Computed values

Crystal; Space group; Theory; Computed least direct gap [eV]; Computed band gap with spin-orbit coupling [eV]
orthorhombic AgTaO3; Pnma; r2SCAN; 2.34; 2.22
RbAg2Zn2Br7; R32; HSE06; 3.98; 3.93